Calculations on the reaction O-H* + HfCl4 → O-HfCl3* + HCl at a full inhibitor layer of (tert-butyl)(dimethylamino)dimethylsilane (bound by SiMe2(tBu)(NMe2) + H* → SiC6H15* + C2H7N; 2.1 per nm²), less one molecule per cell, on amorphous SiO2 with 4.1 OH per nm² (1.45 nm² cell) with ωB97M-V//r2SCAN+rVV10 (remark: not checked against measurements; one patch of a glass that a learned potential made; the slab has a lower form) yield a transition-state energy referenced to the reactants at infinite separation of -0.69 eV, an activation energy E_a referenced to the adsorbed state of 0.63 eV, a shift of the transition-state energy by the inhibitor, inhibited less uninhibited surface, each at its best site of 0.03 eV, a reaction energy to the adsorbed products, relative to the separated reactants of -0.92 eV and an overall energy change of reaction from isolated reactants to isolated products of -0.61 eV. With optB88-vdW//r2SCAN+rVV10, we obtain for MoCl5 adsorbed on GaN(0001) fully covered by OH and H2O in a 3:1 ratio, one per top Ga site (simulation cell cross-section 1.05 nm²) (remark: not checked against measurements; a lower, reacted state exists; includes a surface proton's move; the polar slab has an unscreened field; the slab has a lower form) a molecular ΔE_ads (negative for binding) of -1.85 eV. Calculations on the reaction HfCl4 → HfCl4* (between the inhibitors) at a full inhibitor layer of butyltrihydroxysilane (bound by Si(nBu)(OH)3 → SiC4H11O3* + ½ H2; 5.1 per nm²), less one molecule per cell, on Ru (0001), bare (1.57 nm² slab cell, gas phase at 10 Pa) with transition-state theory on optB88-vdW//r2SCAN+rVV10 (remark: not checked against measurements; from a constrained structure, not a true saddle; the reference layer relaxed to a lower form; the top may be a constrained point on the way into the layer; with estimated vibrations) yield a log10 of net reaction events per site per second at 150 °C, disregarding competing reactions of -5.3, a log10 of net reaction events per site per second at 250 °C, disregarding competing reactions of -4.3 and a log10 of net reaction events per site per second at 350 °C, disregarding competing reactions of -3.7. Calculations on tetrakis(dimethylamido)hafnium adsorbed on a full inhibitor layer of (3-aminopropyl)triethoxysilane (bound by APTES → SiC9H22NO3* + H*; 1.7 per nm²), less one molecule per cell, on non-crystalline Si3N4 with 4.3 surface NH2 and 4.3 surface NH per square nanometer (1.16 nm² slab cell, gas phase at 10 Pa) with transition-state theory on rev-vdW-DF2//r2SCAN+rVV10 (remark: not checked against measurements; one patch of a glass that a learned potential made; the slab has a lower form; with estimated vibrations) yield a log10 θ_eq of the intact molecule at 250 °C, neglecting reactions of -14.6. Calculations on H2 adsorbed on a full inhibitor layer of acetic acid (bound by AcOH + OH* → C2H3O2* + H2O; 4.1 per nm²) on OH-terminated a-MoO3 (4.1 OH/nm²) as a model for molybdenum native oxide (simulation cell cross-section 1.46 nm²) with transition-state theory on rev-vdW-DF2//r2SCAN+rVV10 (remark: r2SCAN+rVV10 missed its lab check on layers' densities and losses; one patch of a glass that a learned potential made; the reference surface relaxed to a lower form) yield a base-10 logarithm of the rate constant for desorption of the intact molecule in s⁻¹ at 150 °C of 12.9, a base-10 logarithm of the rate constant for desorption of the intact molecule in s⁻¹ at 250 °C of 12.9, a base-10 logarithm of the rate constant for desorption of the intact molecule in s⁻¹ at 350 °C of 12.8 and a base-10 logarithm of the rate constant for desorption of the intact molecule in s⁻¹ at 450 °C of 12.8. With HSE06-D3(BJ)//r2SCAN+rVV10, we obtain for Hf(NO3)4 adsorbed on a full inhibitor layer of acetic acid (bound by AcOH + OH* → C2H3O2* + H2O; 6.7 per nm²), less one molecule per cell, on amorphous HfO2 with 6.7 OH per nm² (1.19 nm² cell) (remark: not checked against measurements; includes a rearrangement of the surface; one patch of a glass that a learned potential made) a molecular ΔE_ads (negative for binding) of -1.52 eV. With HSE06-D3(BJ)//r2SCAN+rVV10, we obtain for the reaction Ru(dmbd)(CO)3 → Ru(dmbd)(CO)2* + CO (Ru(dmbd)(CO)3 = tricarbonyl(2,3-dimethylbutadiene)ruthenium) on OH-terminated 4H-SiC(0001) (one OH per surface Si atom) (simulation cell cross-section 0.98 nm²) (remark: not checked against measurements; on the hexagonally stacked one of this polytype's two terraces) an overall energy change of reaction from isolated reactants to isolated products of 1.03 eV. Calculations on bis(tert-butylimido)bis(dimethylamido)molybdenum adsorbed on a full inhibitor layer of butanethiol (bound by BuSH → C4H9S* + ½ H2; 6.1 per nm²), less one molecule per cell, on W (110), bare (simulation cell cross-section 1.48 nm²) with r2SCAN+rVV10 (remark: the reference layer relaxed to a lower form) yield a d_min(C_molecule–H_inhibitor) of 2.71 angstrom, a h(Mo) of the precursor above the uppermost heavy atom of the unperturbed layer of 3.7 angstrom and a net Bader charge of the adsorbed molecule of 0.01 e. Calculations on the reaction O-H* + MoOCl4 → O-MoOCl3* + HCl on amorphous InGaZnO4 with 6.9 OH/nm² (1.16 nm² slab cell, gas phase at 10 Pa) with transition-state theory on ωB97M-V//r2SCAN+rVV10 (remark: r2SCAN+rVV10 missed its lab check on sticking probabilities; a higher saddle may lie on the way; an unconfirmed saddle; from a constrained structure, not a true saddle; includes a rearrangement of the surface; one patch of a glass that a learned potential made; the adsorbed molecule has a nearly broken bond; the slab has a lower form; with estimated vibrations) yield an Arrhenius activation energy of the reaction from the adsorbed state at 250 °C of 1.79 eV and a log k (base 10, k in s⁻¹) for the surface reaction from the adsorbed state at 250 °C of -3.7. With optB88-vdW//r2SCAN+rVV10, we obtain for the reaction [C5H9O2]* + Mo(CO)6 → [C5H9O2]Mo(CO)5* + CO at a full inhibitor layer of pivalic acid (bound by tBuCOOH → C5H9O2* + ½ H2; 3.9 per nm²), less one molecule per cell, on clean TiN (100) facet (simulation cell cross-section 1.78 nm²) (remark: not checked against measurements; from a constrained structure, not a true saddle; its electronic state is in doubt) an activation energy E_a referenced to the adsorbed state of 4.80 eV. With r2SCAN+rVV10, we obtain for the reaction MoO2(acac)2 → MoO(acac)2* + O* (MoO2(acac)2 = bis(acetylacetonato)dioxomolybdenum) on Cu (111), bare (simulation cell cross-section 1.48 nm²) (remark: not checked against measurements) a reaction energy to the adsorbed products, relative to the separated reactants of -1.21 eV. With r2SCAN+rVV10, we obtain for H2 adsorbed on a full inhibitor layer of 3-hexyne (bound by hexyne + H* → C6H11*; 2.7 per nm²) on amorphous WO3 slab with a surface OH density of 4.1 per nm², modeling the native oxide on tungsten (simulation cell cross-section 1.46 nm²) (remark: one patch of a glass that a learned potential made) a closest H···H contact between the adsorbed molecule and the surface of 2.29 angstrom and a net Bader charge of the adsorbed molecule of 0.01 e. Calculations on the reaction MoO2Cl2 → MoO2Cl* + Cl* at a full inhibitor layer of pinacolborane (bound by HBpin → BC6H12O2* + ½ H2; 2.6 per nm²), less one molecule per cell, on bare Mo(110) (1.54 nm² cell, gas at 10 Pa) with transition-state theory on r2SCAN+rVV10 (remark: not checked against measurements; the product can fall back, so it assumes a further step that takes 1 s; with estimated vibrations) yield a log10 of net reaction events per site per second at 250 °C, disregarding competing reactions of 0.0, a log10 of net reaction events per site per second at 400 °C, disregarding competing reactions of 0.0 and a log10 of net reaction events per site per second at 550 °C, disregarding competing reactions of 0.0. With transition-state theory on HSE06-D3(BJ)//r2SCAN+rVV10, we obtain for the reaction N-H* + MoOCl4 → N-MoOCl3* + HCl on (2×1)-reconstructed Si(100) with each dimer capped by one NH2 and one H (NH2 groups all on the same side of the row) (1.18 nm² slab cell, gas phase at 10 Pa) (remark: not checked against measurements; the adsorbed by-product has given its proton to another atom) an E_A (Arrhenius) for volatile product desorption at 250 °C of 1.19 eV and a log10 k in s⁻¹ for the product desorption step at 250 °C of 5.5. With transition-state theory on rev-vdW-DF2//r2SCAN+rVV10, we obtain for the reaction Si(nPr)(OMe)3 → Si(nPr)(OMe)2* + OMe* (Si(nPr)(OMe)3 = trimethoxy(propyl)silane) on wurtzite-type CoO(0001) surface with a bridging OH coverage of 5.7 nm⁻² (model of the native oxide of Co) (1.40 nm² slab cell, gas phase at 10 Pa) (remark: this method missed its lab check on sticking probabilities; a higher saddle may lie on the way; a lower path may exist; includes a rearrangement of the surface; the product can fall back, so it assumes a further step that takes 1 s; this method nearly closes the oxide's gap; with estimated vibrations) a log10 of net reaction events per site per second at 150 °C, disregarding competing reactions of 0.0, a log10 of net reaction events per site per second at 250 °C, disregarding competing reactions of -1.5, a log10 of net reaction events per site per second at 350 °C, disregarding competing reactions of -4.1 and a log10 of net reaction events per site per second at 450 °C, disregarding competing reactions of -6.1. With transition-state theory on rev-vdW-DF2//r2SCAN+rVV10, we obtain for the reaction Ge-H* + Si3H8 → Ge-SiH3* + SiH3(SiH3) on Si0.5Ge0.5(100)-(2×1), with one H on each dimer atom (1.22 nm² cell, gas at 10 Pa) (remark: this method missed its lab check on sticking probabilities; one random arrangement of the alloy; with estimated vibrations) a log10 of net reaction events per site per second at 150 °C, disregarding competing reactions of -20.3, a log10 of net reaction events per site per second at 250 °C, disregarding competing reactions of -16.6, a log10 of net reaction events per site per second at 350 °C, disregarding competing reactions of -14.0 and a log10 of net reaction events per site per second at 450 °C, disregarding competing reactions of -12.1.